First-principles data

Compound	Space group	System	Method	Remark	Result
LuCu7O12	Im-3	-	r2SCAN meta-GGA	-	computed E_g 0.00 eV
In5AlP3Sb3	Amm2	+0.8% uniaxial strain along [010]	DFT (PBEsol)	-	computed E_g 0.00 eV
rhombohedral Ga4Al3NAs6	R3m	-	PET-OMat-S (machine-learned potential)	-	Voigt–Reuss–Hill shear modulus 29.03 GPa; E_Hill 75.93 GPa; C11 99.06 GPa; C12 59.50 GPa; C13 32.90 GPa; C33 144.9 GPa
monoclinic Ge2Bi2Se5	Cm	-	DFT (PBEsol)	-	computed E_g 0.27 eV
C4H6Cl10Ge4	P-1	-	optB88-vdW	doubtful: it includes the strain energy of another functional's geometry	formation energy from the elements -0.59 eV/atom
CaY2ZrO6	R3	+4.5% shear strain between [0001] and [11-20]	r2SCAN meta-GGA	-	elastic strain energy 5.814 meV/atom; shear stress component 2.930 GPa
trigonal Pd7Ge2Si2	P3m1	-	r2SCAN meta-GGA	-	DOS within ~0.4 eV of E_F 0.307 states/eV per atom
C7H6FN3O4S2	P1	+2.4% biaxial strain in the (001) plane	rVV10	doubtful	conduction-band effective mass 4.62 mₑ
Zr2TiNi2Si3	Cmc21	-	vdW-DF-C09	-	DOS within ~0.4 eV of E_F 0.597 states/eV per atom
tetragonal HfPdAg	I4mm	ε_[110] = -0.5%, uniaxial	r2SCAN meta-GGA	-	average transverse strain 0.128 %
rhombohedral KPF6	R-3	-	r2SCAN meta-GGA	-	conduction-band effective mass 0.61 mₑ
tetragonal Co4AgTi5	P4/mmm	-	PET-OMat-S (machine-learned potential)	-	bulk modulus B 139 GPa